Q: What does DFT-r2SCAN give for a Zn atom (bonded to 4 O; 3.05 Å from the defect) at interstitial H (charge -1; as H on metal; nearest metals Zn at 1.7 Å, Zn at 1.8 Å, Zn at 2.7 Å, Zn at 3.1 Å and Zn at 3.2 Å) in amorphous In-Ga-Zn-O (In:Ga:Zn = 5:1:6) (remark: not checked against measurements; a learned potential made the glass; usually not the lowest form at this charge; without the cell's charged background, about 0.2 eV higher per unit of positive charge; with the core hole its sign may differ)?
A: The Zn 1s binding energy shift without final-state effects, relative to the Zn average in the defect-free film is 0.28 eV and the initial-state chemical shift of the Zn 1s XPS binding energy from the same atom's defect-free value is 0.07 eV.

Q: What does DFT-r2SCAN give for a Zn atom (bonded to 5 O; 3.80 Å from the defect) at interstitial H (charge -1; as H on metal; nearest metals Zn at 1.8 Å, In at 1.8 Å, Zn at 3.0 Å, Ga at 3.0 Å and In at 3.0 Å) in amorphous In-Ga-Zn oxide (In:Ga:Zn = 2:1:2) (remark: not checked against measurements; a learned potential made the glass; usually not the lowest form at this charge; includes a lasting rearrangement of the glass; without the cell's charged background, about 0.2 eV higher per unit of positive charge; with the core hole its sign may differ)?
A: The Zn 1s binding energy shift without final-state effects, relative to the Zn average in the defect-free film is -0.39 eV and the initial-state chemical shift of the Zn 1s XPS binding energy from the same atom's defect-free value is 0.22 eV.

Task: estimate the DFT-r2SCAN result for a Zn atom (neighbours O at 1.86, 1.88 and 1.91 Å; nearest metal Zn at 2.74 Å; 2.52 Å from the defect) at an O vacancy (charge +2; the missing O was bonded to 1 In, 1 Ga and 2 Zn; nearest metals Zn at 1.9 Å, Ga at 2.1 Å, Zn at 2.5 Å, In at 3.0 Å and Ga at 3.1 Å) in amorphous InGaZnO4 (remark: not checked against measurements; a learned potential made the glass; without the cell's charged background, about 0.2 eV higher per unit of positive charge; with the core hole its sign may differ).
Answer: Zn 1s binding energy shift without final-state effects, relative to the Zn average in the defect-free film 1.31 eV and initial-state chemical shift of the Zn 1s XPS binding energy from the same atom's defect-free value 0.85 eV

Q: What does DFT-r2SCAN give for a Zn atom (bonded to 3 O; to 4 O without the defect; 2.49 Å from the defect) at an O vacancy holding one H (charge +1; as H on metal; the missing O was bonded to 2 In and 2 Zn; nearest metals Zn at 2.0 Å, In at 2.2 Å, In at 2.2 Å, Zn at 2.5 Å and Zn at 3.5 Å) in amorphous In-Ga-Zn-O (In:Ga:Zn = 2:1:1) (remark: not checked against measurements; a learned potential made the glass; without the cell's charged background, about 0.2 eV higher per unit of positive charge; with the core hole its sign may differ)?
A: The Zn 1s binding energy shift without final-state effects, relative to the Zn average in the defect-free film is 1.19 eV and the initial-state chemical shift of the Zn 1s XPS binding energy from the same atom's defect-free value is 1.00 eV.

Task: estimate the DFT-r2SCAN result for a Zn atom (bonded to 5 O; 3.62 Å from the defect) at an O vacancy holding two H (charge 0; as two H on metals; the missing O was bonded to 2 In and 2 Zn; nearest metals Zn at 1.9 Å, In at 2.1 Å, In at 2.2 Å, Zn at 3.0 Å and Zn at 3.3 Å) in amorphous indium zinc oxide with an atomic In:Zn ratio of 1:2 (remark: not checked against measurements; a learned potential made the glass; with the core hole its sign may differ).
Answer: Zn 1s binding energy shift without final-state effects, relative to the Zn average in the defect-free film 0.01 eV and initial-state chemical shift of the Zn 1s XPS binding energy from the same atom's defect-free value 0.12 eV

Task: estimate the DFT-r2SCAN result for a Zn atom (bonded to 4 O; to 5 O without the defect; 2.27 Å from the defect) at an O vacancy (charge 0; the missing O was bonded to 3 In and 1 Zn; nearest metals In at 1.9 Å, In at 2.2 Å, Zn at 2.3 Å, In at 2.3 Å and Zn at 3.2 Å) in amorphous In-Ga-Zn-O (In:Ga:Zn = 4:2:3) (remark: not checked against measurements; a learned potential made the glass; it may ionize in a larger cell; with the core hole its sign may differ).
Answer: Zn 1s binding energy shift without final-state effects, relative to the Zn average in the defect-free film -0.05 eV and initial-state chemical shift of the Zn 1s XPS binding energy from the same atom's defect-free value 0.48 eV

Q: What does DFT-r2SCAN give for a Zn atom (bonded to 3 O and 1 H; to 4 O without the defect; 1.67 Å from the defect) at interstitial H (charge -1; as H on metal; nearest metals Zn at 1.7 Å, Zn at 1.7 Å, In at 2.7 Å, In at 3.0 Å and Zn at 3.0 Å) in amorphous In-Zn oxide (In:Zn = 1:5) (remark: not checked against measurements; a learned potential made the glass; usually not the lowest form at this charge; without the cell's charged background, about 0.2 eV higher per unit of positive charge; with the core hole its sign may differ)?
A: The Zn 1s binding energy shift without final-state effects, relative to the Zn average in the defect-free film is 0.39 eV and the initial-state chemical shift of the Zn 1s XPS binding energy from the same atom's defect-free value is 0.28 eV.

Q: What does DFT-r2SCAN give for a Zn atom (bonded to 4 O; 3.44 Å from the defect) at interstitial H (charge +1; as a hydroxyl; nearest metals Zn at 2.5 Å, Zn at 2.7 Å, Zn at 2.8 Å, Ga at 2.8 Å and Ga at 3.1 Å) in amorphous gallium zinc oxide with an atomic Ga:Zn ratio of 1:2 (remark: not checked against measurements; a learned potential made the glass; includes a lasting rearrangement of the glass; without the cell's charged background, about 0.2 eV higher per unit of positive charge; with the core hole its sign may differ)?
A: The Zn 1s binding energy shift without final-state effects, relative to the Zn average in the defect-free film is 0.39 eV and the initial-state chemical shift of the Zn 1s XPS binding energy from the same atom's defect-free value is 0.06 eV.